Computed values

compound  symmetry  system  theory  remark  result
VS₂  R3̄m, rhombohedral  +1.6% equibiaxial strain in (0001)  DFT-LDA  doubtful  energy relative to the unstrained cell 5.633 meV/atom; mean in-plane stress, positive in tension 3.243 GPa
Sn2S3Se  Ima2  -1% biaxial strain in the (001) plane  PET-MAD-S 1.6 (machine-learned potential)  -  energy relative to the unstrained cell 1.503 meV/atom; mean in-plane stress, positive in tension -0.983 GPa
LaBiAl₂O₆  Imm2, orthorhombic  +1.5% [100] uniaxial strain  DFT-LDA  -  energy relative to the unstrained cell 2.392 meV/atom; uniaxial stress, positive in tension 4.793 GPa
BeZn₃Se₄  Pm, monoclinic  +2.4% equibiaxial strain in (010)  DFT (PBEsol)  -  energy relative to the unstrained cell 9.617 meV/atom; mean in-plane stress, positive in tension 3.026 GPa
SnBi₄S₇  P3̄m1, trigonal  -1.2% [112̄0] uniaxial strain  DFT-LDA  -  energy relative to the unstrained cell 0.868 meV/atom; uniaxial stress, positive in tension -0.950 GPa
Al₂BAs₃  Imm2, orthorhombic  (100) biaxial strain, ε_∥ = +1%, ε_⊥ = 0  PBEsol+D3  -  energy relative to the unstrained cell 2.698 meV/atom; mean in-plane stress, positive in tension 2.301 GPa
K₂AgSbO₄  I4̄, tetragonal  (001) biaxial strain, ε_∥ = +2%, ε_⊥ = 0  r2SCAN+SOC  -  energy relative to the unstrained cell 4.964 meV/atom; mean in-plane stress, positive in tension 2.074 GPa
CN  Pnnm  -1.5% biaxial strain in the (010) plane  DFT (PBEsol)  -  energy relative to the unstrained cell 9.254 meV/atom; mean in-plane stress, positive in tension -16.03 GPa
ordered In₀.₂₅Ga₀.₇₅As  Pmm2, orthorhombic  +0.5% equibiaxial strain in (010)  DFT (PBEsol)  -  energy relative to the unstrained cell 0.506 meV/atom; mean in-plane stress, positive in tension 0.665 GPa
ordered Sn₀.₅Ge₀.₅Se₂  C2/m, monoclinic  (100) biaxial strain, ε_∥ = +1.5%, ε_⊥ = 0  optB88-vdW  -  energy relative to the unstrained cell 4.421 meV/atom; mean in-plane stress, positive in tension 1.773 GPa
Zn4S3Te  R3m  -1.5% uniaxial strain along [0001]  vdW-DF3-opt2  -  energy relative to the unstrained cell 1.636 meV/atom; uniaxial stress, positive in tension -1.602 GPa
ordered Mg₀.₂₅Zn₀.₇₅O  Cmmm, orthorhombic  -2.4% [100] uniaxial strain  DFT (PBEsol)  -  energy relative to the unstrained cell 3.940 meV/atom; uniaxial stress, positive in tension -5.401 GPa